Crystal	Space group	Theory	Density of states within about 0.2 eV of the Fermi level [states/eV per atom]	Spin polarisation near the Fermi level [%]	Largest spin moment on one atom [μB]
Zn2AgMn3	Cmmm, no. 65	r2SCAN meta-GGA	0.421	-30.06	3.981